DFT results

We ran HSE06 on GaAlZr4 [#97] (remark: doubtful: it includes the strain energy of another functional's geometry) and found that its formation energy is -0.4 eV per atom. When Zn2Sn4S3Se3 [#156] is calculated with HSE06, the formation energy is -0.5 eV per atom. We ran r²SCAN on Zn4AuCuLa2Ge2 [#38] and found that its formation energy is -0.6 eV per atom. When Cd2BaK2O4 [#12] is calculated with LDA (remark: doubtful: it includes the strain energy of another functional's geometry), the formation energy is -1.7 eV per atom. We ran LAK on Co2Si3Ge [Pn-3m] (remark: doubtful: it includes the strain energy of another functional's geometry) and found that its formation energy is -0.1 eV per atom. When LiNa3Te2 [#115] is calculated with rSCAN (remark: doubtful: it includes the strain energy of another functional's geometry), the formation energy is -1.1 eV per atom. When monoclinic BiBa2SbO6 is calculated with PBEsol, the formation energy is -2.1 eV per atom. When Ca4AsSbO [I4mm] is calculated with PBEsol, the formation energy is -1.7 eV per atom. When BaPb2SnTe4 [P4/mmm] is calculated with MACE-MPA-0 (machine-learned potential), the formation energy is -0.7 eV per atom. When Ge3S2Se [#15] is calculated with TM (remark: doubtful: it includes the strain energy of another functional's geometry), the formation energy is -0.2 eV per atom. When AgCuCdGeSe3S [P1] is calculated with PBEsol, the formation energy is -0.3 eV per atom. We ran r²SCAN on Rb3RhF6 [R-3] and found that its formation energy is -2.6 eV per atom. We ran r²SCAN-L on CuAuMg2 [#225] and found that its formation energy is -0.3 eV per atom. We ran LDA on Zn2AgY3 [#164] and found that its formation energy is -0.4 eV per atom. We ran SevenNet-l3i5+D3(BJ) (machine-learned potential) on Sn2OFBr [Cmme] and found that its formation energy is -1.6 eV per atom. We ran PET-OMat-S (machine-learned potential) on Hg5SSe4 [#82] and found that its formation energy is -0.2 eV per atom. When B3As2Sb [#156] is calculated with HSE06 (remark: doubtful: it includes the strain energy of another functional's geometry), the formation energy is 0.1 eV per atom. We ran rSCAN on GeSiO4 [#82] and found that its formation energy is -2.4 eV per atom. When GaPtCa2N [#123] is calculated with PBEsol, the formation energy is -0.6 eV per atom. When SnY2CaO6 [#146] is calculated with RPA@r²SCAN, the formation energy is -3.2 eV per atom. We ran r²SCAN on Gd3MgO [#221] (remark: not the ground state) and found that its formation energy is -1.2 eV per atom. We ran PBEsol on GaAl2P3 [#146] and found that its formation energy is -0.5 eV per atom. When CuLiPd6Pt4 [#139] is calculated with vdW-DF2, the formation energy is -0.1 eV per atom. We ran r²SCAN+D3(BJ) on W3Ti2C5 [#38] and found that its formation energy is -0.2 eV per atom. When Al4Ni2TaTi [#25] is calculated with HSE06, the formation energy is -0.3 eV per atom. When Pb2Si2CGe3 [#8] is calculated with PBEsol, the formation energy is 0.4 eV per atom. When InPt5As [#123] is calculated with SCAN (remark: doubtful: it includes the strain energy of another functional's geometry), the formation energy is -0.4 eV per atom. When LaPbS2F [#129] is calculated with PET-MAD-S 1.6 (machine-learned potential), the formation energy is -2.1 eV per atom. We ran AM05 on CaAuAg [Imm2] (remark: doubtful: it includes the strain energy of another functional's geometry) and found that its formation energy is -0.5 eV per atom. When PdKCsCl4 [#47] is calculated with HSE06, the formation energy is -1.6 eV per atom. We ran PET-OMAD-S (machine-learned potential) on Nb3Mo5 [C2] and found that its formation energy is -0.1 eV per atom. When MgAu2S4 [I41/a] is calculated with WC (remark: doubtful: it includes the strain energy of another functional's geometry), the formation energy is -0.4 eV per atom.